Simulation summary

According to r²SCAN, amorphous indium zinc oxide (2:1 In:Zn) with one O replaced by N (site: O, original bonds: O–In 2.09 Å, O–In 2.09 Å, O–In 2.12 Å) (remark: a learned potential made the glass; not checked against measurements, and a related check on crystals missed; a single hole may be bound too weakly; one site in one model; includes a lasting rearrangement of the glass) has a U_eff of 0.13 eV.
According to PBEsol on r2SCAN+rVV10 geometries, a free-standing (011) film of 8 cation layers cut from monoclinic (P21/c) Hf0.5Zr0.5O2 (Hf and Zr in alternate planes, with 3 × (O replaced by NH) on each face per 38 Å² cell) (remark: not checked against measurements; sensitive to the arrangement of H) has a magnitude of the vacuum-level offset between the two faces of 0.02 eV.
According to r2SCAN+rVV10, the reaction SiCl2(g) + H* → SiHCl2* (insertion in a surface bond) at a surface Si atom on H-covered Si(001)-2×1, strained by +3.0% in its plane (slab model with a 2.51 nm² lateral cell) has a ZPE correction to the activation barrier, relative to the adsorbed state of -0.02 eV, a ZPE correction to the apparent activation barrier, measured from the separated reactants of -0.01 eV, a ZPE(adsorbed state before reaction) − ZPE(separated reactants) of 0.01 eV and a change in the product's energy relative to the separated reactants on including ZPE of 0.07 eV.
According to optB88-vdW//rev-vdW-DF2, the reaction SiClCH3* → SiCH3* + Cl* on Si-terminated PtSi(011) (axes b < a < c) (remark: the same calculation in rev-vdW-DF2 missed its lab check) has an activation energy (E_a) relative to the adsorbed reactant state of 0.39 eV.
According to transition-state theory on r2SCAN+rVV10, HfCl4 adsorbed on a full inhibitor layer of bis(dimethylamino)dimethylsilane (bound by SiMe2(NMe2)2 + H* → SiC4H12N* + C2H7N; 1.8 per nm²) on amorphous Al2O3 surface bearing 7.2 OH groups per nm² (1.11 nm² of surface per supercell) (remark: not checked against measurements; one patch of a glass that a learned potential made; the slab has a lower form; with estimated vibrations) has an activation energy for molecular desorption from the Arrhenius equation at 250 °C of 1.37 eV, a log₁₀ of the Arrhenius prefactor for desorption of the intact molecule, in s⁻¹, at 250 °C of 18.7, a log10[k_des,mol (s⁻¹)] at 150 °C of 2.3, a log10[k_des,mol (s⁻¹)] at 250 °C of 5.5 and a log10[k_des,mol (s⁻¹)] at 350 °C of 7.6.
According to HSE06 ΔSCF on r2SCAN geometries, a defect pair of arsenic at the silicon position and an oxygen interstitial in 4H-SiC (4H polytype, charge -1, on the Si site with 4 C at 1.88 to 1.89 Å, atom: C with 3 Si at 1.84 to 1.97 Å, 1 As at 1.94 Å and 1 O at 2.35 Å, 1.9 Å from the defect) (remark: such values missed their lab check) has a ΔE_B(C 1s) relative to the same site in the perfect lattice of 0.03 eV and a C 1s XPS chemical shift vs. the mean of all carbon sites in the defect-free crystal of 0.00 eV.
According to r2SCAN+rVV10, Zr(NEt2)4 adsorbed on bare Cu(111) (associative (non-dissociative) adsorption at 0.67 nm⁻²) has an adsorbate charge state from Bader charge analysis (net charge, electron gain negative) of 0.03 e and a ΔWF on adsorption of -1.00 eV.
At the RPBE+D4 level, Cu at the CSL interface of Ru(0001) with two graphene layers (interfacial area of 0.82 nm² per solute, 13:16 surface-cell matching, rotated 13.9°, strains of -1% and -1% applied to the graphene) (remark: the same calculation in r2SCAN missed its lab check; an idealized interface, with no sites tried inside the graphene) shows a Δ(2γ_int) per solute atom in the Rice-Wang model, solute on the Ru fracture surface (negative = embrittling) of 0.07 eV.
At the HSE level, an added F atom (bonded to 2 Al at 1.74 to 1.80 Å with an angle of 105°; 1.1 Å into the amorphous Al2O3 from the interface) at an O vacancy with added F (charge -1; 1.1 Å into the amorphous Al2O3 from the interface) in a stack of all-amorphous Al2O3-on-SiO2 stack (remark: one small model of the interface; atoms move off their sites) shows a q_IAO(F) in the ground state of -0.50 e.
According to harmonic transition-state theory on r2SCAN+rVV10//rev-vdW-DF2, *Mo(C2H5) → *Mo + *C2H5 on Mo(110) (remark: the same calculation in rev-vdW-DF2 missed its lab check on barriers) has a log10(k_1/s⁻¹), forward step, T = 200 °C of 11.0, a log10(k_1/s⁻¹), forward step, T = 300 °C of 11.3, a log10(k_1/s⁻¹), forward step, T = 400 °C of 11.5 and a log10 of the reverse rate constant in s⁻¹ at 300 °C, per site at unit coverages of 8.0.
At the r2SCAN-D4//ωB97X-D3(BJ) level, electron ionization of gaseous Rh(CO)(NO) with neutral loss of Rh(NO) to leave CO⁺ and 2 free electrons (remark: not checked against measurements) shows a 0 K thermochemical threshold energy of 16.20 eV.
According to DD-PBE0 on r2SCAN geometries, an extra aluminum atom in porous organosilicate glass (SiCOH) with a 2:3 methyl-to-Si ratio (charge state +2, E_F at midgap, averaged over the lowest-energy site of each cell) (remark: not checked against measurements; the glass is a bond-switching model) has a dissolution energy with respect to a free Al atom of -1.43 eV.
According to DD-RSH-CAM, As on Al's site in MgAl2O4 spinel (space group Fd-3m) has a nearest-neighbour distance d_NN of As (neighbour: O), charge -3 of 2.07 angstrom, a displacement of As from the lattice site in charge state -3 of 0.71 angstrom, a nearest-neighbour distance d_NN of As (neighbour: O), charge -4 of 2.10 angstrom and a displacement of As from the lattice site in charge state -4 of 0.86 angstrom.
According to r2SCAN+rVV10, the reaction OH* + BuSH → SBu* + H2O (BuSH = butanethiol) on native oxide of Co metal (wurtzite CoO(0001) model, 5.7 bridging OH groups per nm²) (1.40 nm² of surface per supercell) has a zero-point vibrational energy (ZPVE) correction to the transition-state energy vs separated reactants of 0.01 eV.
According to HSE, an O vacancy near the interface of HfO2/SiO2 on Si(001) (3.5 Å into the amorphous HfO2 from interface 2, the first interface of SiO2 with HfO2, at a site bonded to 3 Hf) (remark: one site in one model; one charge is only metastable; the defect moves or rebonds away from this site; a nearby site is lower; a lower state of another sort isn't counted; a lower structure may be missing; this method missed its lab check; includes rebonding) has a mass-weighted displacement ΔQ between charge states +2 and +1 of 17.9 amu^½ Å.
According to scalar-relativistic CCSD(T), an isolated neutral Ti–In atom pair (lowest state found, classical two-body scattering using the repulsive portion of V(R), COM collision energy) (remark: not checked against measurements) has a diffusion cross-section Q⁽¹⁾ at E = 100 eV of 4.50 Å², a diffusion cross-section Q⁽¹⁾ at E = 300 eV of 2.68 Å², a diffusion cross-section Q⁽¹⁾ at E = 1000 eV of 1.41 Å² and a diffusion cross-section Q⁽¹⁾ at E = 3000 eV of 0.727 Å².
According to scalar-relativistic r2SCAN, an isolated neutral Be–Cs atom pair (lowest state found, V(r)/(Z_1Z_2e²/4πε_0r)) (remark: not checked against measurements) has a Coulomb screening function at an internuclear distance of 0.9 Å of 0.0246, a Coulomb screening function at an internuclear distance of 1 Å of 0.0191, a Coulomb screening function at an internuclear distance of 1.1 Å of 0.0148, a Coulomb screening function at an internuclear distance of 1.2 Å of 0.0114, a Coulomb screening function at an internuclear distance of 1.3 Å of 0.00861 and a Coulomb screening function at an internuclear distance of 1.4 Å of 0.00650.
According to r2SCAN+rVV10, HCl adsorbed on Si-CH3-terminated a-SiO2 (4.1 Si-CH3 nm⁻²) (associative (non-dissociative) adsorption at 0.69 nm⁻²) (remark: one small patch, and a learned potential made the glass) has a min. d(H···O), H-bond with the adsorbed molecule's Cl-H as the donor of 1.95 angstrom and a largest adsorption-induced change in Cl-H bond length of 0.020 angstrom.
According to rev-vdW-DF2//r2SCAN+rVV10, bis(ethylcyclopentadienyl)ruthenium adsorbed on a full inhibitor layer of (dimethylamino)trimethylsilane (bound by SiMe3(NMe2) → SiC5H14N* + ½ H2; 1.9 per nm²) on clean (0001) surface of ruthenium (1.57 nm² of surface per supercell) (remark: not checked against measurements) has an E_ads of the molecule (negative = bound) of -0.56 eV.
At the r2SCAN+rVV10 level, HF-exposed hydroxylated m-ZrO2(-111) (starting surface 4.5 bridging OH/nm², HF uptake 6.0 per nm²) (periodic surface cell, 1.33 nm² in area) (remark: a rebuilt layer, which a real surface needn't reach; from a provisional projection) shows an avg. ICOHP (Zr–O back bonds, intact), before modification, surface Zr binding 2 added F of -4.16 eV and an average Zr-O back-bond ICOHP after surface modification (unbroken bonds, surface Zr with 2 added F) of -4.18 eV.
According to transition-state theory on r2SCAN+rVV10, one H2O molecule in hydrogenated amorphous silicon carbon nitride (SiCN:H) with 39 at.% H (model composition Si36N22C28H54) (remark: not checked against measurements; the glass is a bond-switching model; may hold only below about 10^3 Pa; for the intact gas, which may also react with the glass; uncertain by an order of magnitude or more; a real film may be far more permeable) has a log10 permeability in mol/(m s Pa) at 25 °C (dilute-gas limit, median of 5 cells) of -15.9.
According to ωB97X-D3(BJ), gaseous W(C2H4)(CO)4⁺ (doublet, cation of: tetracarbonyl(ethylene)tungsten) has a lowest Hirshfeld spin population among the carbonyl ligands of 0.02 and a highest Hirshfeld spin population on one carbonyl ligand of 0.18.
According to HSE06-D3(BJ)//r2SCAN+rVV10, the reaction Zr* + F* + Hhfac(g) → Zr(hfac)* + HF(g) at a top Zr atom (originally bonded to 6 F) on (-111) crystal plane of beta-phase ZrF4, as a surface (periodic surface cell, 1.80 nm² in area) (remark: not checked against measurements) has a ligand-uptake reaction energy of -0.17 eV.
According to r2SCAN+rVV10, the reaction H2(g) + Cl* → H* + HCl(g) (exchange with a surface group; the two bonds swap partners) at a surface Ge atom next to Ge on Si(001)-(2×1)-Cl surface (slab model with a 2.36 nm² lateral cell) has an interatomic distance of the newly created H-Ge bond in the reaction product of 1.53 angstrom.